Calculated properties

formula & space group & case & functional & smallest-magnitude principal value of the ⁷Li hyperfine tensor [MHz] & intermediate-magnitude principal component of the ⁷Li HFC tensor [MHz] & largest-magnitude principal component of the ⁷Li HFC tensor [MHz] \\
\hline
zincite (ZnO) & - & complex formed by a lithium dopant on a zinc site and a sodium dopant on a zinc site, charge -1, spin 1/2, about C1 symmetry, nucleus: Li with 4 O at 1.92 to 2.04 Å, part of the defect, 2.04 Å from the atom with the most spin & HSE06 hybrid DFT & 2.09 & -5.62 & -6.60 \\
α-quartz SiO$_2$ & #154 & complex formed by a zirconium dopant on a silicon site and the lithium interstitial, charge 0, spin 1/2, about C2 symmetry, nucleus: Li with 4 O at 1.82 to 2.00 Å and 1 Si at 2.59 Å, part of the defect, 2.91 Å from the atom with the most spin & HSE06 hybrid DFT & 8.29 & 8.91 & 11.1 \\
α-GaN & - & complex formed by a lithium dopant on a gallium site and a zinc dopant on a gallium site, charge -1, spin 1, about Cs symmetry, nucleus: Li with 4 N at 1.94 to 2.28 Å, part of the defect, 2.28 Å from the atom with the most spin & HSE06 hybrid DFT & -0.98 & 1.72 & -4.72 \\